First-principles data

Compound	Symmetry	Method	Result
SrAuSi	P-6m2, No. 187	PBEsol	logarithmic mean energy of the phonons that couple 14.0 meV; London penetration depth without defects 49 nm; coherence length without defects 746 nm; product of λ and the phonons' mean square energy 171 meV²
PdBiPo	P213	PBEsol	logarithmic mean energy of the phonons that couple 7.7 meV; London penetration depth without defects 59 nm; coherence length without defects 3082 nm; product of λ and the phonons' mean square energy 40 meV²
B19 MoIr	Pmma	PBEsol	logarithmic mean energy of the phonons that couple 20.9 meV; London penetration depth without defects 34 nm; coherence length without defects 591 nm; spread of the superconducting gap over the Fermi surface 79 %; product of λ and the phonons' mean square energy 228 meV²
LuBC	Cmcm	PBEsol	logarithmic mean energy of the phonons that couple 36.4 meV; product of λ and the phonons' mean square energy 906 meV²
LiCu2Si	Fm-3m	PBEsol	logarithmic mean energy of the phonons that couple 19.4 meV; product of λ and the phonons' mean square energy 189 meV²
Mg<sub>3</sub>Pt<sub>2</sub>Be<sub>3</sub>	R-3m, No. 166	PBEsol	logarithmic mean energy of the phonons that couple 12.8 meV; London penetration depth without defects 51 nm; coherence length without defects 95 nm; spread of the superconducting gap over the Fermi surface 55 %; product of λ and the phonons' mean square energy 487 meV²
Na<sub>2</sub>PtAg<sub>3</sub>	R-3m, No. 166	PBEsol	logarithmic mean energy of the phonons that couple 9.9 meV; product of λ and the phonons' mean square energy 24 meV²
Ac<sub>2</sub>RhTl<sub>4</sub>In<sub>4</sub>	P4/mmm, No. 123	PBEsol	logarithmic mean energy of the phonons that couple 6.8 meV; London penetration depth without defects 55 nm; coherence length without defects 5008 nm; product of λ and the phonons' mean square energy 31 meV²
NbGeSb	P4/nmm	PBEsol	logarithmic mean energy of the phonons that couple 17.9 meV; product of λ and the phonons' mean square energy 64 meV²
TcNb₂B₂	P4/mbm, tetragonal	PBEsol	logarithmic mean energy of the phonons that couple 28.8 meV; London penetration depth without defects 55 nm; coherence length without defects 185 nm; spread of the superconducting gap over the Fermi surface 19 %; product of λ and the phonons' mean square energy 670 meV²
ordered Ta<sub>0.25</sub>Nb<sub>0.75</sub>	Fm-3m, No. 225	PBEsol	logarithmic mean energy of the phonons that couple 13.5 meV; London penetration depth without defects 32 nm; coherence length without defects 29 nm; spread of the superconducting gap over the Fermi surface 21 %; product of λ and the phonons' mean square energy 311 meV²
SrAgAu<sub>4</sub>	F-43m, No. 216	PBEsol	logarithmic mean energy of the phonons that couple 7.1 meV; product of λ and the phonons' mean square energy 26 meV²
Sr<sub>6</sub>GaGe	P-6, No. 174	PBEsol	logarithmic mean energy of the phonons that couple 8.4 meV; product of λ and the phonons' mean square energy 19 meV²
Sc<sub>3</sub>TlB	Pm-3m, No. 221	PBEsol	logarithmic mean energy of the phonons that couple 18.9 meV; London penetration depth without defects 97 nm; coherence length without defects 32 nm; spread of the superconducting gap over the Fermi surface 44 %; product of λ and the phonons' mean square energy 628 meV²
rocksalt tin arsenide	-	PBEsol	logarithmic mean energy of the phonons that couple 13.8 meV; London penetration depth without defects 27 nm; coherence length without defects 1931 nm; product of λ and the phonons' mean square energy 104 meV²; depairing current density without defects 7 MA/cm²
C15 NaAu<sub>2</sub>	-	PBEsol	logarithmic mean energy of the phonons that couple 8.4 meV; product of λ and the phonons' mean square energy 26 meV²
γ-titanium monohydride	P4<sub>2</sub>/mmc, No. 131	r²SCAN	logarithmic mean energy of the phonons that couple 21.8 meV; product of λ and the phonons' mean square energy in r2SCAN 314 meV²
LiCoBeAl	P4mm	PBEsol	logarithmic mean energy of the phonons that couple 29.0 meV; product of λ and the phonons' mean square energy 305 meV²
HfCdBi	P4/nmm, No. 129	PBEsol	logarithmic mean energy of the phonons that couple 9.6 meV; product of λ and the phonons' mean square energy 27 meV²
ReTc	Pmma	PBEsol	logarithmic mean energy of the phonons that couple 16.3 meV; London penetration depth without defects 34 nm; coherence length without defects 62 nm; spread of the superconducting gap over the Fermi surface 53 %; product of λ and the phonons' mean square energy 276 meV²
SrTaN2	P63/mmc	PBEsol	logarithmic mean energy of the phonons that couple 23.9 meV; London penetration depth without defects 52 nm; coherence length without defects 50 nm; spread of the superconducting gap over the Fermi surface 20 %; product of λ and the phonons' mean square energy 1121 meV²
beta-LiPb	Pm-3m	PBEsol	logarithmic mean energy of the phonons that couple 6.2 meV; London penetration depth without defects 28 nm; coherence length without defects 423 nm; spread of the superconducting gap over the Fermi surface 34 %; product of λ and the phonons' mean square energy 106 meV²
PdAgH	R3m	r²SCAN	logarithmic mean energy of the phonons that couple 20.6 meV; London penetration depth without defects in r2SCAN 35 nm; coherence length without defects in r2SCAN 9500 nm; product of λ and the phonons' mean square energy in r2SCAN 1091 meV²
Zr2NbH2	I4/mmm	PBEsol	logarithmic mean energy of the phonons that couple 15.6 meV; London penetration depth without defects 51 nm; coherence length without defects 48 nm; spread of the superconducting gap over the Fermi surface 31 %; product of λ and the phonons' mean square energy 1206 meV²
CaLaSi4	I-4m2	PBEsol	logarithmic mean energy of the phonons that couple 20.2 meV; London penetration depth without defects 57 nm; coherence length without defects 581 nm; spread of the superconducting gap over the Fermi surface 29 %; product of λ and the phonons' mean square energy 316 meV²
KHg<sub>2</sub>	Imma, No. 74	PBEsol	logarithmic mean energy of the phonons that couple 4.1 meV; London penetration depth without defects 60 nm; coherence length without defects 279 nm; spread of the superconducting gap over the Fermi surface 82 %; product of λ and the phonons' mean square energy 23 meV²
RaBa	Pm-3m, No. 221	PBEsol	logarithmic mean energy of the phonons that couple 4.5 meV; product of λ and the phonons' mean square energy 7 meV²
CdI2-type titanium ditelluride	-	PBEsol	logarithmic mean energy of the phonons that couple 14.5 meV; London penetration depth without defects 66 nm; coherence length without defects 4550 nm; product of λ and the phonons' mean square energy 117 meV²
C14 CaMg<sub>2</sub>	-	PBEsol	logarithmic mean energy of the phonons that couple 17.4 meV; product of λ and the phonons' mean square energy 78 meV²
CaRu<sub>2</sub>P<sub>2</sub>	I4/mmm, No. 139	PBEsol	logarithmic mean energy of the phonons that couple 23.3 meV; product of λ and the phonons' mean square energy 213 meV²
Os<sub>2</sub>TiAl	Fm-3m, No. 225	PBEsol	logarithmic mean energy of the phonons that couple 18.1 meV; product of λ and the phonons' mean square energy 170 meV²
LaIr<sub>2</sub>B<sub>2</sub>	I4/mmm, No. 139	PBEsol	logarithmic mean energy of the phonons that couple 20.4 meV; product of λ and the phonons' mean square energy 354 meV²